Computed values

r2SCAN with HSE06 band edges run on scheelite-type LuVO4 in I4_1/a, No. 88, Mo_V, in the growth environment that most promotes this defect (remark: further charges may be stable) finished: formation energy for E_F in the middle of the band gap = -1.13 eV
r²SCAN run on intermetallic V2CrNi in P4/mmm, No. 123 finished: spin-wave exchange stiffness D = 1430 meV Å², micromagnetic exchange stiffness = 19 pJ/m
r²SCAN run on hafnium vanadium gold nitride Hf2VAuN in P4/mmm, No. 123 finished: electric field gradient (EFG) V_zz at gold nuclei = -9.02 ×10²¹ V/m², EFG asymmetry parameter η at the Au site = 0.00, magnitude of the Au quadrupole coupling constant = 119 MHz, highest NQR transition frequency for Au = 59.7 MHz
r2SCAN+SOC run on rubidium calcium iron arsenide RbCaFe4As4 in P4/mmm, No. 123 finished: MAE/V = 0.23 MJ/m³, magnetocrystalline energy = 0.075 meV per magnetic atom
r2SCAN+rVV10 run on Er6CoTe2 in Amm2 finished: hull distance = 10 meV/atom
r²SCAN run on intermetallic BaCa4Zn in P4/mmm, No. 123 finished: EFG asymmetry parameter η at the Ba site = 0.00, EFG asymmetry parameter η at the Zn site = 0.00
r2SCAN+SOC run on intermetallic WCo5 in P-62m, No. 189 finished: orbital contribution to the W magnetic moment with spins oriented along the c axis = -0.001 μB, orbital magnetic moment of tungsten with spins along the a axis = 0.031 μB
r²SCAN run on niobium gold carbide Nb4AuC3 in P6_3/mmc, No. 194 finished: rigidity modulus = 103 GPa, modulus of elasticity in tension = 270 GPa, A^U = 0.39
r²SCAN run on LaCeZn2As2O2 in P4mm finished: cerium 4f band centre (filled states only, Fermi level at zero) = -0.59 eV
r2SCAN+rVV10 run on Rb3Ag2CuCl8 in C2/m finished: calculated E_gap = 0.65 eV
r2SCAN with HSE06 band edges run on B1 BaO, S_O, in the growth environment that most promotes this defect finished: formation energy E_f of the defect with charge +2 for a Fermi level at the top of the valence band = 0.36 eV, formation energy E_f of the defect with charge 0 for a Fermi level at the top of the valence band = 1.24 eV
r2SCAN with HSE06 band edges run on brannerite CdV2O6, Cd_V finished: no. of unpaired e⁻ (charge +1) = 2
r2SCAN+SOC run on intermetallic MnRuIrAl in F-43m, No. 216 finished: orbital magnetic moment of manganese with spins along [1 −1 1] = 0.056 μB, orbital magnetic moment of ruthenium with spins along [1 −1 1] = -0.035 μB, orbital magnetic moment of iridium with spins along [110] = 0.005 μB
r2SCAN+rVV10 run on Cu1 Nb2 S2 Se4 in C2/m, No. 12 finished: resistivity × MFP, worst axis = 261 ×10⁻¹⁶ Ω m²
r2SCAN+SOC run on intermetallic Co7Ni2Ir in C2/m, No. 12 finished: orbital magnetic moment of nickel with spins along [304] = 0.046 μB, orbital magnetic moment of iridium with spins along [304] = 0.085 μB, orbital magnetic moment of nickel with spins along [−0.28 0 1] = 0.044 μB, orbital magnetic moment of iridium with spins along [−0.28 0 1] = 0.087 μB
r²SCAN run on intermetallic CoNi in C2/m, No. 12 finished: elastic constant C46 = 1.9 GPa
r2SCAN+SOC run on O7 P2 Zr1 in Pa-3, No. 205, hole carriers (remark: The holes are so heavy that they may hop rather than move in bands, which the calculation assumes) finished: maximum PF/τ at 300 K = 9.6 ×10¹⁰ W/(m K² s), maximum PF/τ at 600 K = 9.2 ×10¹⁰ W/(m K² s), maximum PF/τ at 900 K = 9.8 ×10¹⁰ W/(m K² s)
r2SCAN+rVV10 run on Au1 Po2 Rb1 in P4/mbm, No. 127 finished: electric field gradient (EFG) V_zz at gold nuclei = 24.0 ×10²¹ V/m², EFG asymmetry parameter η at the Au site = 0.25
r²SCAN run on cesium vanadium sulfide CsV4S8 in C2, No. 5 finished: electron DOS mass m_de = 1.6 mₑ, effective DOS N_c (T = 300 K) = 5.3e+19 per cm³, energy offset of the next same-spin conduction band = 0.20 eV, ΔE from CBM to opposite-spin CBM = 0.46 eV, hole effective mass m_h* = 1.0 mₑ, hole DOS mass m_dh = 1.0 mₑ
r2SCAN with HSE06 band edges run on NdOCl in P4/nmm, N on O's site, in the growth that favours it most finished: formation energy for E_F in the middle of the band gap = 1.22 eV
r2SCAN+rVV10 run on rubidium gold selenide RbAuSe2 in P4/mbm, No. 127 finished: electric field gradient (EFG) V_zz at gold nuclei = 21.2 ×10²¹ V/m², EFG asymmetry parameter η at the Au site = 0.44
r²SCAN run on intermetallic IrGa in C2/m, No. 12, 193Ir Mössbauer spectroscopy finished: quadrupole splitting (QS) at the Ir site = 0.51 mm/s, electric field gradient (EFG) V_zz at iridium nuclei = 3.28 ×10²¹ V/m², EFG asymmetry parameter η at the Ir site = 0.03
HSE06 run on CaAg2SiSe4 in I222, Si on Se's site (remark: further charges may be stable) finished: (-/2-) level relative to the valence band maximum = 0.19 eV, (-/2-) level's depth below the conduction band minimum = 0.61 eV
r²SCAN run on intermetallic HfNiRhIr in Pmmm, No. 47 finished: electric field gradient (EFG) V_zz at iridium nuclei = 10.2 ×10²¹ V/m², EFG asymmetry parameter η at the Ir site = 0.96